Computed values

Task: estimate the GGA-PBEsol result for a zirconium substitutional on iron in FeSi2 (space group P4/mmm) (1 in 8).
Answer: substitutional energy 3.46 eV

Q: What does HSE give for BiIrSrBaO6 (space group P1)?
A: The maximum local spin moment is 1.019 μB.

Task: estimate the AM05 result for the (101) surface of W2Co (space group I4/mcm) (5.5 Å film) (remark: doubtful: it includes the strain energy of another functional's geometry).
Answer: E_surf 4.00 J m⁻²

Q: What does HSEsol give for a neutral titanium monovacancy (next to 4 C and 2 O) in Ti4C3O (space group Cmmm) (32-atom cell)?
A: The near-Fermi-level density of states (DOS, window half-width ≈ 0.4 eV) is 0.203 states/eV per atom.

Q: What does OFR2 give for A15 SnNb3 (space group Pm-3n)?
A: The computed band gap Eg is 0.00 eV.
In the lab, it shows a band gap of 0 eV (A15, a metal, no gap).

Q: What does DFT-LDA give for the (101) surface of LuPb2 (space group I4/mmm) (14.5 Å film)?
A: The near-Fermi-level density of states (DOS, window half-width ≈ 0.2 eV) is 0.783 states/eV per atom.

Task: estimate the HSE result for a germanium substitutional on gallium in AlGaSc (space group P-6m2) (1 in 12) (remark: doubtful).
Answer: substitutional energy 0.30 eV

Task: estimate the HLE16 result for the (010) surface of RaMg2S3 (space group Immm) (7.8 Å film).
Answer: EA 2.52 eV

Task: estimate the HISS result for InMoO4(010) surface (space group Cmmm) (13.6 Å film).
Answer: net spin moment 0.17 Bohr magnetons per atom

Q: What does GGA-PBEsol give for a neutral zirconium monovacancy in Ga2Pd4ZrSc (space group P-6m2) (32-atom cell, from the pure elements)?
A: The formation energy is 3.50 eV.

Task: estimate the MS0 result for Sn4Ga3MgSr2 (space group C222).
Answer: near-Fermi-level density of states (DOS, window half-width ≈ 0.4 eV) 0.388 states/eV per atom

Q: What does r²SCAN give for GaAl3Na4P4H4 (space group Cm)?
A: The orientationally averaged effective hole mass (harmonic average) is 0.825 m0 and the ΔE_mix vs. P63mc NaAlPH and P63mc NaGaPH is 0.820 meV per atom.

Task: estimate the r2SCAN+SOC result for MoTi4C4(001) surface (space group I4/m) (4.3 Å film).
Answer: near-Fermi-level density of states (DOS, window half-width ≈ 0.2 eV) 0.244 states/eV per atom

Task: estimate the r²SCAN result for Al substituting for Mg in MgIn2GeN4 (space group I-42m) (1 in 5) (remark: doubtful).
Answer: substitutional energy 0.11 eV

Q: What does mBEEF give for a tellurium substitutional on antimony in Ge2SbS3 (space group P-1) (1 in 6) (remark: doubtful: it includes the strain energy of another functional's geometry)?
A: The substitutional energy is 0.44 eV.

Q: What does TM give for a rhenium substitutional on copper in SnCu3 (space group P63/mmc) (1 in 18) (remark: doubtful: it includes the strain energy of another functional's geometry)?
A: The substitutional energy is 1.82 eV.

Task: estimate the HSE result for AlCuRhSc(110) surface (space group F-43m) (8.7 Å film).
Answer: near-Fermi-level density of states (DOS, window half-width ≈ 0.2 eV) 0.446 states/eV per atom

Task: estimate the r2SCAN+D3(BJ)-ATM result for Ti2Zr3N5(110) surface (space group I4/mmm) (8.9 Å film).
Answer: workfunction 2.06 eV

Q: What does HSE give for NiCo(10-11) surface (space group P-3m1) (6.2 Å film)?
A: The computed band gap Eg is 0.00 eV.

Task: estimate the rVV10 result for FeIn7Se8 (space group Pm) (middle pair) (remark: doubtful: the moment doesn't fit the electron count, so bands are partly filled on this k-mesh).
Answer: computed E_LUMO − E_HOMO 0.000 eV

Q: What does r2SCAN+D3(BJ) give for TiClI2 (space group Ama2)?
A: The a is 6.400 angstrom, the unit-cell edge length b is 7.018 angstrom and the c is 11.95 angstrom.

Task: estimate the WC result for Ga4RhSc5(110) surface (space group P4/mmm) (9.3 Å film).
Answer: workfunction 3.44 eV

Q: What does GGA-PBEsol give for CuAg2SbTe4(100) surface (space group I-42m) (9.3 Å film)?
A: The E_surf is 0.42 J m⁻².

Q: What does GGA-PBEsol give for a vanadium substitutional on tellurium in MnSc2TeO8 (space group Cmmm) (1 in 4) (remark: doubtful)?
A: The M_tot per cell is 11 μB.

Task: estimate the r²SCAN result for Ti3SrO7 (space group P21/m).
Answer: E_form -3.42 eV per atom

Q: What does r2SCAN+D3(BJ) give for Ga3In3STe5 (space group Cm)?
A: The computed band gap Eg is 0.98 eV.

Task: estimate the DFT-LDA result for a neutral gold-on-lanthanum antisite (14-fold site) in AuPd2La5 (space group I4/mcm) (32-atom cell, from the pure elements) (remark: doubtful: it includes the strain energy of another functional's geometry).
Answer: formation energy -0.66 eV

Task: estimate the EV93 result for Mn2MgP2O8F2 (space group P1).
Answer: maximum local spin moment 3.730 μB

Task: estimate the PET-OMAD-S (machine-learned potential) result for C14 Laves phase Tc2Sc.
Answer: cell volume per atom 16.4 A^3/atom

Task: estimate the GGA-PBEsol result for a neutral oxygen monovacancy (site 3 of 5) in PbBAsO5 (space group P31) (24-atom cell, from the pure elements).
Answer: formation energy 1.52 eV

Task: estimate the r²SCAN result for Ag6InAl (space group R-3).
Answer: near-Fermi-level density of states (DOS, window half-width ≈ 0.4 eV) 0.264 states/eV per atom

Q: What does r2SCAN+SOC give for Ti2NbTa3C6 (space group P3m1)?
A: The near-Fermi-level density of states (DOS, window half-width ≈ 0.4 eV) is 0.316 states/eV per atom.